First-principles data

Formula & Space group & Case & Method & Substitution energy [eV] \\
\hline
Ti$_3$Al & P6$_3$/mmc, #194 & Pd replacing Al, 1 in 6 & vdW-DF3-opt2 & 0.4 \\